Calculated properties

Pd4ZrCa3 (P4/mmm)
functional: PBEsol
remark: without LO-TO splitting
highest-frequency Γ mode without LO–TO splitting: 218 cm^-1

aluminium telluride (Cc)
functional: r2SCAN
cell parameter a: 7.318 angstrom
b: 12.88 angstrom
lattice parameter c: 7.282 angstrom

Zn4BeS5 (R3m)
functional: r2SCAN
formation energy per atom: -1.02 eV/atom

ScAlO3, (010) film, about 8 Å thick (on the ordered crystal's own axes), with In for the outermost Sc
functional: HSE06
conduction band minimum below the vacuum level: 3.54 eV

Mg4Ca3Ge4 (C2/m)
functional: HSE06
D(E) averaged from about 0.4 eV below to about 0.4 eV above EF: 0.097 states/eV per atom

Sn4ZrS6Se4 (P3m1), N_S defect (site 4 of 6), substitution level 1/18
functional: HSE06+D3(BJ)
theoretical largest spacing between adjacent energy levels near the Fermi level: 1.136 eV
theoretical energy gap between occupied and unoccupied states: 1.136 eV
net spin magnetisation per cell: 1 μ_B
maximum local spin moment: 0.778 μ_B

Au4Ag2Cd3 (C2/m)
functional: HISS
D(E) averaged from about 0.4 eV below to about 0.4 eV above EF: 0.230 states/eV per atom

Cu4IrTa (F-43m), Li_Cu defect, substitution level 1/16
functional: r2SCAN
D(E) averaged from about 0.4 eV below to about 0.4 eV above EF: 0.301 states/eV per atom

BiBa2SbO6 (R-3), Zn_Bi defect, substitution level 1/4
functional: HSE06
remark: doubtful
net spin magnetisation per cell: 0.250 μ_B
maximum local spin moment: 0.017 μ_B

table salt (Immm), S_Cl defect, doped at 1 in 16, biaxially strained by +0.75% in the (110) plane
functional: revTPSS
net spin magnetisation per cell: 1 μ_B
maximum local spin moment: 0.487 μ_B

Mn8N (Fm-3m)
functional: PET-OMat-S (machine-learned potential)
lowest optical phonon frequency at Γ (imaginary shown as negative): 110.0 cm^-1

YNiAl4 (P21/m), neutral Y vacancy, 24-atom cell
functional: optB88-vdW
D(E) averaged from about 0.4 eV below to about 0.4 eV above EF: 0.343 states/eV per atom